## ScPtSi (space group Pnma)
DFT-r2SCAN results
total magnetic moment per atom: 0.00 μB per atom

## NaGdCl4 (space group P-1, No. 2)
DFT-r2SCAN results
ΔE_f: -2.44 eV atom⁻¹

## Zn4TlAs3 (space group R-3m)
r²SCAN+rVV10 results
average volume per atom: 21.3 A^3/atom

## BaSiB2O6 (space group P1, No. 1)
DFT-HSE06 results
calculated bandgap: 7.60 eV

## LuSc(BO3)2 (space group R-3, No. 148)
DFT-HSE06 results
calculated bandgap: 6.59 eV

## Co3NiN (space group Pm-3m, No. 221)
DFT-PBE results
ΔE_f: 0.06 eV atom⁻¹

## anhydrous magnesium oxalate (space group P2_1/c, No. 14)
DFT-HSE06 results
average volume per atom: 10.4 A^3/atom

## TaW3C (space group P4/mmm, No. 123)
DFT-r2SCAN results
total magnetic moment per atom: 0.00 μB per atom